Calculated properties

crystal	symmetry	case	method	remark	surface energy γ [J/m²]
Al4Ti2Y(100) surface	I4/mmm	3.4 Å film	BLYP	doubtful: it includes the strain energy of another functional's geometry	1.20
GaNi5Ir2(110) surface	Fmmm	6.3 Å film	PBEsol	-	2.14
Ti4SiC2As(11-20) surface	P-6m2	7.7 Å film	LDA	doubtful: it includes the strain energy of another functional's geometry	2.59
InGaTe3	Cc	(010) surface, 6.4 Å film	r2SCAN	-	0.27